DFT results

At the optB88-vdW//r2SCAN+rVV10 level, the reaction RuCp2 → Ru(C5H5)* + C5H5* (RuCp2 = bis(cyclopentadienyl)ruthenium) on H/Si0.5Ge0.5(100)-(2×1) (two H per dimer, one on each atom) (1.22 nm² cell) (remark: r2SCAN+rVV10 missed its lab check on barriers; a lower path may exist; one random arrangement of the alloy; other bonds change too; the saddle covers only part of the step) shows an activation barrier (from the adsorbed state) of 2.81 eV and a transition-state energy (relative to the separated reactants) of 2.12 eV.

At the r2SCAN+rVV10 level, the reaction MoO2Cl2 → MoO2Cl2* (between the inhibitors) at a full inhibitor layer of hexanethiol (bound by HexSH → C6H13S* + ½ H2; 5.9 per nm²), less one molecule per cell, on bare Mo(110) surface (1.54 nm² cell) (remark: not checked against measurements; the adsorbed precursor is ionized, so this holds only at about one per cell; the inhibitors move aside, over an unknown barrier; the reference layer relaxed to a lower form; the top may be a constrained point on the way into the layer) shows an activation barrier (from the adsorbed state) of 0.70 eV.

At the optB88-vdW//r2SCAN+rVV10 level, the reaction Mo(NtBu)2(NMe2)2 → Mo(NtBu)2(NMe2)* + NMe2* (Mo(NtBu)2(NMe2)2 = bis(tert-butylimido)bis(dimethylamido)molybdenum) on disordered RuO2 on Ru(0001) with an OH density of 3.8 nm⁻² (ruthenium native-oxide model) (1.57 nm² cell) (remark: r2SCAN+rVV10 missed its lab check on barriers; includes a change of the surface's moments; its electronic state is in doubt; one patch of a glass that a learned potential made) shows an activation barrier (from the adsorbed state) of 1.82 eV.

At the r2SCAN+rVV10 level, the reaction Ge-H* + MoF6 → Ge-F* + MoHF5 on H-terminated Ge(100)-(2×1), one H per surface dimer atom (1.28 nm² cell) (remark: this method missed its lab check on barriers; a higher saddle may lie on the way; an electron probably moves on adsorption; the path was followed in a higher electronic state) shows an activation barrier (from the adsorbed state) of 0.98 eV.